* IrNi8 [I4/mmm, No. 139], 193Ir nuclear gamma resonance (NGR) spectrum: DFT (r2SCAN) quadrupole splitting (QS) at the Ir site -0.10 mm/s, EFG tensor eigenvalue V_zz for Ir -0.67 ×10²¹ V/m², Ir-site field-gradient asymmetry parameter 0.00
* Ir2Ba5 [C2/c, No. 15], 193Ir nuclear gamma resonance (NGR) spectrum: DFT (r2SCAN) quadrupole splitting (QS) at the Ir site -1.60 mm/s, EFG tensor eigenvalue V_zz for Ir -10.0 ×10²¹ V/m², Ir-site field-gradient asymmetry parameter 0.46
* ordered Ba0.75Sr0.25Au [Im-3m, No. 229], 197Au nuclear gamma resonance (NGR) spectrum: DFT (r2SCAN) quadrupole splitting (QS) at the Au site -0.91 mm/s, EFG tensor eigenvalue V_zz for Au -8.56 ×10²¹ V/m², Au-site field-gradient asymmetry parameter 0.00
* V2AuAgS4 [P-3m1, No. 164], 197Au nuclear gamma resonance (NGR) spectrum: DFT (r2SCAN) quadrupole splitting (QS) at the Au site -4.17 mm/s, EFG tensor eigenvalue V_zz for Au -39.3 ×10²¹ V/m², Au-site field-gradient asymmetry parameter 0.01
* Au2HgF8 [P4/mcc, No. 124], 197Au nuclear gamma resonance (NGR) spectrum: DFT (r2SCAN) quadrupole splitting (QS) at the Au site -2.36 mm/s, EFG tensor eigenvalue V_zz for Au -22.2 ×10²¹ V/m², Au-site field-gradient asymmetry parameter 0.14
* Bi3Ir [Im-3, No. 204], 193Ir nuclear gamma resonance (NGR) spectrum: r²SCAN+rVV10 quadrupole splitting (QS) at the Ir site -0.07 mm/s, EFG tensor eigenvalue V_zz for Ir -0.46 ×10²¹ V/m², Ir-site field-gradient asymmetry parameter 0.00
* Zn3AuNi4 [Pmma, No. 51], 197Au nuclear gamma resonance (NGR) spectrum: DFT (r2SCAN) quadrupole splitting (QS) at the Au site -0.32 mm/s, EFG tensor eigenvalue V_zz for Au -2.92 ×10²¹ V/m², Au-site field-gradient asymmetry parameter 0.43
* IrCr5 [P4/mmm, No. 123], 193Ir nuclear gamma resonance (NGR) spectrum: DFT (r2SCAN) quadrupole splitting (QS) at the Ir site -0.14 mm/s, EFG tensor eigenvalue V_zz for Ir -0.90 ×10²¹ V/m², Ir-site field-gradient asymmetry parameter 0.00
* BaCaAu2Ga2 [P-3m1], 197Au Mössbauer spectrum: DFT (r2SCAN) quadrupole splitting (QS) at the Au site 2.62 mm/s, EFG tensor eigenvalue V_zz for Au 24.7 ×10²¹ V/m², Au-site field-gradient asymmetry parameter 0.00
* AlInAu2Sr [I-4m2, No. 119], 197Au nuclear gamma resonance (NGR) spectrum: DFT (r2SCAN) quadrupole splitting (QS) at the Au site -0.73 mm/s, EFG tensor eigenvalue V_zz for Au -6.91 ×10²¹ V/m², Au-site field-gradient asymmetry parameter 0.03
* Y2Ni2Au [Cmmm], 197Au Mössbauer spectrum: DFT (r2SCAN) quadrupole splitting (QS) at the Au site -3.26 mm/s, EFG tensor eigenvalue V_zz for Au -30.6 ×10²¹ V/m², Au-site field-gradient asymmetry parameter 0.19
* Zn2Au2Pd [R-3m, No. 166], 197Au nuclear gamma resonance (NGR) spectrum: DFT (r2SCAN) quadrupole splitting (QS) at the Au site -0.09 mm/s, EFG tensor eigenvalue V_zz for Au -0.83 ×10²¹ V/m², Au-site field-gradient asymmetry parameter 0.01
* AuAg7F12 [Immm, No. 71], 197Au nuclear gamma resonance (NGR) spectrum: DFT (r2SCAN) quadrupole splitting (QS) at the Au site -1.51 mm/s, EFG tensor eigenvalue V_zz for Au -14.1 ×10²¹ V/m², Au-site field-gradient asymmetry parameter 0.26
* AuYCa2 [P4mm, No. 99], 197Au nuclear gamma resonance (NGR) spectrum: DFT (r2SCAN) quadrupole splitting (QS) at the Au site -0.47 mm/s, EFG tensor eigenvalue V_zz for Au -4.46 ×10²¹ V/m², Au-site field-gradient asymmetry parameter 0.00
* Zr3Nb2Ir3 [P63/mcm], 193Ir Mössbauer spectrum: DFT (r2SCAN) quadrupole splitting (QS) at the Ir site -0.53 mm/s, EFG tensor eigenvalue V_zz for Ir -3.04 ×10²¹ V/m², Ir-site field-gradient asymmetry parameter 0.88
* Al12AuMg16 [Cm, No. 8], 197Au nuclear gamma resonance (NGR) spectrum: DFT (r2SCAN) quadrupole splitting (QS) at the Au site -1.38 mm/s, EFG tensor eigenvalue V_zz for Au -11.5 ×10²¹ V/m², Au-site field-gradient asymmetry parameter 0.90
* AuBa2GeSi2 [Fmmm, No. 69], 197Au nuclear gamma resonance (NGR) spectrum: DFT (r2SCAN) quadrupole splitting (QS) at the Au site 4.56 mm/s, EFG tensor eigenvalue V_zz for Au 41.9 ×10²¹ V/m², Au-site field-gradient asymmetry parameter 0.40
* Au6IrBa12 [R-3, No. 148], 193Ir nuclear gamma resonance (NGR) spectrum: DFT (r2SCAN) quadrupole splitting (QS) at the Ir site -1.09 mm/s, EFG tensor eigenvalue V_zz for Ir -7.10 ×10²¹ V/m², Ir-site field-gradient asymmetry parameter 0.00
* AuCs4H2Cl [P2/m, No. 10], 197Au nuclear gamma resonance (NGR) spectrum: r²SCAN+rVV10 quadrupole splitting (QS) at the Au site 0.22 mm/s, EFG tensor eigenvalue V_zz for Au 2.01 ×10²¹ V/m², Au-site field-gradient asymmetry parameter 0.48
* Mg3Au2Zn9 [Immm], 197Au Mössbauer spectrum: DFT (r2SCAN) quadrupole splitting (QS) at the Au site 1.86 mm/s, EFG tensor eigenvalue V_zz for Au 17.2 ×10²¹ V/m², Au-site field-gradient asymmetry parameter 0.36
* Zr2Nb2Au [I4/mmm], 197Au Mössbauer spectrum: DFT (r2SCAN) quadrupole splitting (QS) at the Au site -2.28 mm/s, EFG tensor eigenvalue V_zz for Au -21.5 ×10²¹ V/m², Au-site field-gradient asymmetry parameter 0.00
* IrS2 [P-1], 193Ir Mössbauer spectrum: r²SCAN+rVV10 quadrupole splitting (QS) at the Ir site -3.64 mm/s, EFG tensor eigenvalue V_zz for Ir -23.3 ×10²¹ V/m², Ir-site field-gradient asymmetry parameter 0.29
* PdPtAu [P3m1], 197Au Mössbauer spectrum: DFT (r2SCAN) quadrupole splitting (QS) at the Au site -0.07 mm/s, EFG tensor eigenvalue V_zz for Au -0.63 ×10²¹ V/m², Au-site field-gradient asymmetry parameter 0.00
* AuNi2Si4 [R-3m, No. 166], 197Au nuclear gamma resonance (NGR) spectrum: DFT (r2SCAN) quadrupole splitting (QS) at the Au site -3.08 mm/s, EFG tensor eigenvalue V_zz for Au -29.0 ×10²¹ V/m², Au-site field-gradient asymmetry parameter 0.00